{"formula": "low-density non-crystalline InGaZnO4 (mass density 5.24 g/cm³)", "case": "In atom (bonded to 5 O; 2.89 Å from the defect) at an O vacancy holding two H (charge +2; as one H on metal and a hydroxyl; the missing O was bonded to 2 Ga and 1 Zn; nearest metals Ga at 1.9 Å, Ga at 1.9 Å, Zn at 2.6 Å, In at 3.6 Å and Ga at 3.8 Å)", "xc": "LAK on r2SCAN geometries", "remark": "such values missed their lab check, which had only other elements; a learned potential made the glass; the sign means little, as η is near 1", "quadrupole coupling C_Q of ¹¹⁵In [MHz]": 282}